When a free-standing (011) film of 8 cation layers cut from non-polar orthorhombic (Pbcn) Hf0.5Zr0.5O2 (indexed on a 4.9 × 5.7 × 5.2 Å cell, Hf and Zr in alternate planes, bare) is calculated with one-shot HSE06 on r2SCAN+rVV10 orbitals and geometries (remark: this method missed its lab check; the k-mesh can miss a band edge), the ionisation energy from the bulk band edge (face with the higher vacuum level) is 8.75 eV and the ionisation energy from the bulk band edge (face with the lower vacuum level) is 8.47 eV.

When the V_O–F_O complex in α-aluminum(III) oxide (R-3c) (charge 0, spin 1/2, about C1 symmetry, nucleus: O with 4 Al at 1.85 to 2.02 Å, 3.05 Å from the atom with the most spin) is calculated with r2SCAN on HSE06 geometries (remark: in a test radical the isotropic part was over 25% off the all-electron value), the isotropic ¹⁷O HFCC is -41.0 MHz and the electron–nuclear dipolar coupling constant T for ¹⁷O (A∥ = A_iso + 2T) is -5.47 MHz.

When the L12 Al3Sc Σ5 (210)[001] symmetric tilt boundary with Mo replacing Al (solute concentration per unit boundary area: 0.89 nm⁻²) is calculated with r2SCAN + Landauer transport (remark: this method missed its lab check on pure metals' clean boundaries; may not be converged), the segregation-induced change in GB specific resistance is 0.57 fΩ m², the AR is 2.11 fΩ m², the ⟨R⟩, average electron reflection probability is 54.8 % and the Landauer conductance divided by cross-sectional area is 0.2602 ×10¹⁵ S/m².

When gaseous ScCl2(NHMe2) (name: dichloro(dimethylamine)scandium) is calculated with ωB97M-V//ωB97X-D3(BJ) (remark: not checked against measurements; a ground state's spin is unsure; spin-contaminated), the adiabatic electron affinity (AEA) is 0.26 eV.

We ran DFT-r2SCAN on an N vacancy close to the Si3N4/Al0.25Ga0.75N interface for the two polar orientations of Al0.25Ga0.75N (interface 2, Al0.25Ga0.75N (000-1) (N face)/amorphous Si3N4, d = 4.0 Å into the Si3N4, site bonded to 3 Si atoms) (remark: one site in one model; not converged with the cell's size; the same calculation in HSE06 missed its lab check) and found that its +3/+1 CTL relative to the Al0.25Ga0.75N VBM is 1.41 eV.

When the recoil ejection of NH2 from the surface of rearranged form of α-cristobalite SiO2(101) with NH2 (kick along the outward normal to the group NH2 as a whole, which has 1 N-Si bond to the surface and whose N lies 0.89 Å below the highest atom, 1.63 nm² cell at 0 K, one trajectory after a recoil of 6.516 eV) is calculated with r2SCAN molecular dynamics, the height gain of the NH2 after 6.23 fs is 0.52 Å, the height gain of the NH2 after 14.63 fs is 1.07 Å, the height gain of the NH2 after 24.56 fs is 1.51 Å, the height gain of the NH2 after 39.56 fs is 2.00 Å and the height gain of the NH2 after 58.04 fs is 2.52 Å.

When an unsupported (110) nanosheet comprising 4 cationic layers of orthorhombic Pbcn-ZrO2 (reference cell for hkl: 5.0 × 5.6 × 5.2 Å, adsorbate loading per face: 2 H2O per 39 Å²) is calculated with one-shot HSE06 on r2SCAN+rVV10 orbitals and geometries (remark: this method missed its lab check; the Pbcn crystal isn't quite a minimum; it may have no barrier to the lower form; sensitive to the arrangement of H; only metastable; the k-mesh can miss a band edge), the ionisation energy from the bulk band edge (mean of both faces) is 7.69 eV.

When SiH3I(ads) on TaSi2(10-12) with Si termination is calculated with rev-vdW-DF2 (remark: this method missed its lab check), the energy of adsorption (negative = exothermic) is -0.42 eV and the ΔEf (vs. SiH4(g), HI(g), H2(g)) is -1.07 eV.

When a single gas-phase pair of neutral Al and Y atoms (lowest-energy state found, with respect to the isolated atoms) is calculated with scalar-relativistic r2SCAN (remark: not checked against measurements), the interaction energy at a separation of 1.1 Å is 73.16 eV, the interaction energy at a separation of 1.2 Å is 49.47 eV, the interaction energy at a separation of 1.3 Å is 32.95 eV, the interaction energy at a separation of 1.4 Å is 21.97 eV, the interaction energy at a separation of 1.5 Å is 14.70 eV and the interaction energy at a separation of 1.6 Å is 9.862 eV.

When the aqueous conversion of [ZnF(OH)(H2O)3] (trigonal bipyramidal, singlet) to [ZnF(OH)(H2O)2] (tetrahedral, singlet) (balanced by liquid water) is calculated with r2SCAN-D4/SMD//B3LYP-D4 with no outer waters (remark: not checked against measurements), the standard Gibbs free energy change at 25 °C is -1.0 kJ/mol.

When the IrCl(CO)3 adsorbate on Ir(111) is calculated with r2SCAN+rVV10//rev-vdW-DF2 (remark: the same calculation in rev-vdW-DF2 missed its lab check on binding energies), the ΔG_ads (harmonic approximation, 200 °C, 10 Pa) is -2.52 eV, the ΔG_ads (harmonic approximation, 300 °C, 10 Pa) is -2.23 eV and the ΔG_ads (harmonic approximation, 400 °C, 10 Pa) is -1.95 eV.

We ran RPBE//rev-vdW-DF2 on Ru(cymene)(chd) adsorbed on Ru(10-15) (chd: 1,3-cyclohexadiene, cymene: p-cymene) (remark: the same calculation in rev-vdW-DF2 missed its lab check) and found that its energy of adsorption (negative = exothermic) is -2.05 eV and its formation energy (reference species: Ru(s), CH4(g), H2(g)) is 16.29 eV.

When the aqueous cleavage of the Sn-O bond of Sn(CH3)(OH)2-OSn(OH)2CH3 (a cluster model of a tin-oxo resist) by H2PO4⁻ (3 further explicit waters, etchant at 1 mol/L, a path on which the metal first binds the new group) is calculated with r2SCAN-D4/SMD//B3LYP-D4 (remark: this method missed its lab check; includes the metal's uptake of water; the metal may hold too few waters; forms with a further bridge, which can be much lower, were left out), the G_rel of the reactant complex (RC) at 25 °C, with the infinitely separated reactants set to zero is -24.7 kJ/mol, the relative Gibbs energy of intermediate 1 (bond intact, new group other than H2O on the metal center, 25 °C, separated reactants = 0) is -55.1 kJ/mol, the Gibbs free energy change at 25 °C from the separated reactants to the second intermediate, with the bond intact and a new non-water ligand on the metal center is -41.7 kJ/mol, the ΔG(separated reactants → Sn-O cleavage TS3) at 25 °C is -12.1 kJ/mol and the ΔG of the product complex vs. separated reactants (25 °C) is -17.4 kJ/mol.

We ran DFT-PBEsol on NaCl-type scandium monoarsenide (at the r2SCAN equilibrium geometry) and found that its average carrier speed at the Fermi level is 7.21 ×10⁵ m/s.

We ran PBE0-D3(BJ)//ωB97X-D3(BJ) on the gas-phase dissociative ionization e⁻ + TaF5(AsH3) → TaF4(AsH3)⁺ + F + 2 e⁻ (remark: not checked against measurements) and found that its 0 K thermochemical threshold energy is 12.63 eV.

When a Ga atom (bonded to 5 O at 1.87 to 2.09 Å) in a-InGaZnO (In:Ga:Zn = 2:2:1) (quenched structure 7, no defects) is calculated with LAK on r2SCAN geometries (remark: such values missed their lab check; a learned potential made the glass), the ⁷¹Ga QCC (C_Q) is -21.5 MHz.